When the (01-11) surface of CaGa2H2 in P-3m1 is calculated with DFT (r2SCAN), the electron work function is 3.98 eV.
We ran DFT (r2SCAN) on CuTa2Te4 in Pm, monoclinic (remark: with most of the surface rearranged) and found that its area-weighted mean surface energy from the Wulff construction is 0.32 J/m^2, its percentage area of the main crystallographic form in the equilibrium habit is 43 %, its equilibrium morphology flatness is 1.31, its equilibrium crystal shape (ECS) elongation is 1.09, its Wulff crystal sphericity is 0.84 and its 5 nm particle formation energy is -0.266 eV atom⁻¹.
When Mg in Im-3m is calculated with DFT (r2SCAN), the density is 1.79 g/cc, the cohesive energy is 1.68 eV atom⁻¹ and the N(E_F) is 0.381 per eV per atom. When Mg (P63/mmc) is measured, the density is 1.74 g/cm³ (cast) and the cohesive energy is 1.55 eV per atom (298 K).
We ran hybrid DFT (HSE06) on BiCdS2Cl in Pnma, orthorhombic and found that its theoretical band-gap energy is 2.82 eV.
When neutral V(O) in Zn2NiTa2O8 in C2/c, monoclinic is calculated with r²SCAN+U, the change in net magnetic moment per vacancy is 0.00 Bohr magnetons.
When MgCrTi(PO4)3 in R3c is calculated with r²SCAN+U (remark: the magnetic order is undecided), the largest atom-resolved magnetic moment is 2.38 Bohr magnetons, the J_s is 0.16 T and the ferromagnetic stabilization energy relative to the lowest competing magnetic order is 0.0 meV per magnetic atom.
When Sc5CN4 in I4/m, tetragonal is calculated with r²SCAN+rVV10, the V/N is 11.6 A^3/atom.
When beta-BaCu2S2 is calculated with HSE06 with spin-orbit coupling where it matters, averaged at 300 K, over all directions, the average hole effective mass (HSE06) is 1.25 m_e.
We ran DFT (r2SCAN) on Sc4MgRh in F-43m, cubic and found that its density is 3.83 g/cc, its formation energy with respect to competing phases is 19 meV per atom, its cohesive energy is 4.25 eV atom⁻¹ and its N(E_F) is 1.03 per eV per atom.
We ran DFT (r2SCAN) on magnesite (magnesium carbonate) in R-3c, rhombohedral and found that its theoretical band-gap energy is 5.78 eV.
We ran DFT (r2SCAN) on the (010) facet of Sc36Co13In5 in C2/m, monoclinic (remark: on (010), C next to Sc, H to Co and Sc) and found that its r2SCAN dissociative adsorption energy of CH4 (adjacent fragments) is -1.23 eV.
We ran r²SCANh on CaZn7Ta8O28 in C2, monoclinic and found that its net spin moment is 0.00 μB per atom.
We ran DFT (r2SCAN) on indium orthovanadate in Cmcm, orthorhombic and found that its self-trapped hole (STH) binding energy is 0.33 eV and its single-particle level of the hole polaron measured from the VBM is 1.23 eV.
We ran DFT (r2SCAN) on V4GaSnC2 in Pmmn, orthorhombic and found that its E_form is -0.48 eV atom⁻¹.
When TaTeS in P21/m is calculated with vdW-DF3-opt2, the E_form is -0.73 eV atom⁻¹.
When magnesium carbodiimide in R-3m, rhombohedral is calculated with QSGW with the vertex, the fundamental gap from vertex-corrected quasiparticle self-consistent GW is 7.19 eV and the vertex-corrected QSGW direct band gap is 7.57 eV.